Within HSE06 hybrid DFT, Cd on B's site in h-BN [P63/mmc] (remark: this charge state isn't settled) is found to have a nearest-neighbor Cd-N distance (charge state -2) of 2.10 angstrom and a Cd dopant offset from the lattice site at q = -2 of 1.08 angstrom.